DFT results

Q: What does DFT (r2SCAN) give for W₃ReO₁₂ (space group No. 8)?
A: The volume is 13.8 Å3/atom.

Q: What does rMS-RPBEl give for ordered Hf₀.₅Ti₀.₅PtS₄ (space group No. 10) (remark: doubtful: it includes the strain energy of another functional's geometry)?
A: The ΔEf is -0.72 eV/atom.

Q: What does rev-vdW-DF2 give for AlBrF (space group P-1)?
A: The density is 3.177 g/cc, the average nearest-neighbour interatomic distance is 2.020 angstrom, the lattice parameter a is 3.762 angstrom, the cell length b is 4.878 angstrom, the lattice parameter c is 7.541 angstrom and the first-shell ⟨d⟩ at the Al site is 1.827 angstrom.

Task: estimate the DFT-PBEsol result for Na2BiFeO4 (space group P2/m).
Answer: volume 12.7 Å3/atom

Task: estimate the DFT (r2SCAN) result for Ti3Pd3Ge2Si (space group Imm2) (remark: doubtful).
Answer: electron effective mass 1.18 m0

Task: estimate the PET-OMAD-S (machine-learned potential) result for Ti₄CdSiC₂ (space group No. 187).
Answer: Hill-averaged shear modulus GH 78.16 GPa, isotropic Young's modulus in the Voigt–Reuss–Hill (VRH) scheme 195.9 GPa, second-order elastic constant C11 256.3 GPa, second-order elastic constant C12 81.21 GPa, second-order elastic constant C13 68.50 GPa and second-order elastic constant C33 241.8 GPa

Task: estimate the DFT-PBEsol result for magnesium pyrovanadate (Mg₂V₂O₇) (space group No. 2).
Answer: electron effective mass 5.25 m0

Task: estimate the SevenNet-l3i5 (machine-learned potential) result for Li₂CdPbO₄ (space group No. 74) (Imma ordered phase, 62% dissimilar pairs).
Answer: volume 11.9 Å3/atom

Task: estimate the rVV10 result for ordered WTe₁.₇₅S₀.₂₅ (space group No. 6) (+0.75% biaxial strain parallel to (001)).
Answer: density of states within about 0.4 eV of the Fermi energy 0.306 states/eV per atom, E_strained − E_unstrained 1.490 meV atom⁻¹ and average of the two in-plane principal stresses (tension taken as positive) 1.111 GPa

Task: estimate the WC result for RuCo₃Pt₂Ni₂ (space group No. 115) (at a pressure of 4 GPa).
Answer: density of states within about 0.2 eV of the Fermi energy 1.365 states/eV per atom, spin polarisation in the vicinity of the Fermi level -28.45 % and largest local magnetic moment (spin contribution) 1.630 μB

Q: What does hybrid DFT (HSE06) give for monoclinic fergusonite lutetium orthoniobate (uniaxially strained by +2% along [010], zero transverse strain)?
A: The computed direct band gap is 5.411 eV, the orientationally averaged effective hole mass (harmonic average) is 1.684 m0, the E_strained − E_unstrained is 3.362 meV atom⁻¹ and the σ (uniaxial, tension positive) is 4.392 GPa.

Task: estimate the DFT-PBEsol result for ordered MnRu₂Si₀.₅Ge₀.₅ (space group No. 123).
Answer: magnetization M 0.75 μ_B/atom